Simulation summary

rev-vdW-DF2 gives the reaction Ru(CH2CHCHCH2)(PhEt)* → Ru(CH2CHCHCH)(PhEt)* + H* on Ru(0001) precovered with 10.1 H per nm² (1.59 nm² cell, PhEt: ethylbenzene) (remark: the search may have missed a lower arrangement of the layer) a zero-point correction to the forward barrier of -0.14 eV.
r2SCAN meta-GGA gives an As dangling bond on an As–As pair whose other back-bonds go to two Ga, near the Al₂O₃/As-terminated GaAs(001) interface (1.6 Å into the GaAs from interface 2, the lower As-terminated (001) face of GaAs against Al2O3, total charge 0, reaction: As-H + H2O → As-OH + H2) (remark: one path at one site in one model; a route with other bond changes is lower; an end point may not be fully relaxed; more than one step, with one saddle converged; the path dips below its start; a lower spin state wasn't relaxed; only H's modes are counted, with one too many at the saddle; not checked against measurements) a zero-point correction to the forward barrier (with hydrogen) of -0.101 eV, a zero-point correction to the forward barrier (with deuterium) of -0.071 eV, a zero-point correction to the reverse barrier (with hydrogen) of -0.031 eV, a zero-point correction to the reverse barrier (with deuterium) of -0.022 eV, a zero-point correction to the reaction energy (with hydrogen) of -0.070 eV and a zero-point correction to the reaction energy (with deuterium) of -0.049 eV.
r2SCAN meta-GGA predicts that a Si3≡Si• dangling bond near the HfO₂/Si(001) interface (0.7 Å into the Si from interface 2, the lower (001) face of Si against HfO2, total charge 0, reaction: Si-H + HF → Si-F + H2) (remark: one path at one site in one model; only H's modes are counted, with one too many at the saddle; not checked against measurements) has a zero-point correction to the forward barrier (with hydrogen) of -0.099 eV, a zero-point correction to the forward barrier (with deuterium) of -0.070 eV, a zero-point correction to the reverse barrier (with hydrogen) of 0.034 eV, a zero-point correction to the reverse barrier (with deuterium) of 0.024 eV, a zero-point correction to the reaction energy (with hydrogen) of -0.133 eV and a zero-point correction to the reaction energy (with deuterium) of -0.094 eV.
r2SCAN meta-GGA predicts that a Si dangling bond back-bonded to two C and one O near the SiO₂/3C-SiC(001) interface (0.8 Å into the 3C-SiC from interface 2, total charge 0, reaction: Si• + H2 → Si-H + H) (remark: one path at one site in one model; only H's modes are counted; the same calculation in HSE06 missed its lab check) has a zero-point correction to the forward barrier (with hydrogen) of -0.074 eV, a zero-point correction to the forward barrier (with deuterium) of -0.052 eV, a zero-point correction to the reverse barrier (with hydrogen) of -0.017 eV, a zero-point correction to the reverse barrier (with deuterium) of -0.012 eV, a zero-point correction to the reaction energy (with hydrogen) of -0.057 eV and a zero-point correction to the reaction energy (with deuterium) of -0.040 eV.
r2SCAN meta-GGA predicts that a Ge3≡Ge• dangling bond near the GeO₂/Ge(001) interface (0.9 Å into the Ge from interface 1, total charge 0, reaction: Ge-F + H2O → Ge-OH + HF) (remark: one path at one site in one model; HSE06 and r2SCAN have different tops; only H's modes are counted, with one too many at the saddle; not checked against measurements) has a zero-point correction to the forward barrier (with hydrogen) of -0.113 eV, a zero-point correction to the forward barrier (with deuterium) of -0.080 eV, a zero-point correction to the reverse barrier (with hydrogen) of -0.077 eV, a zero-point correction to the reverse barrier (with deuterium) of -0.055 eV, a zero-point correction to the reaction energy (with hydrogen) of -0.035 eV and a zero-point correction to the reaction energy (with deuterium) of -0.025 eV.
r2SCAN meta-GGA predicts that a regular Si-N bond near the interface of nitrided SiO₂ on Si(001) (1.5 Å into the amorphous SiO2 from interface 1, total charge 0, reaction: Si-N + HCl → Si-Cl + H-N) (remark: one path at one site in one model; may include a change elsewhere in the stack; only H's modes are counted; not checked against measurements) has a zero-point correction to the forward barrier (with hydrogen) of -0.066 eV, a zero-point correction to the forward barrier (with deuterium) of -0.046 eV, a zero-point correction to the reverse barrier (with hydrogen) of -0.150 eV, a zero-point correction to the reverse barrier (with deuterium) of -0.106 eV, a zero-point correction to the reaction energy (with hydrogen) of 0.084 eV and a zero-point correction to the reaction energy (with deuterium) of 0.060 eV.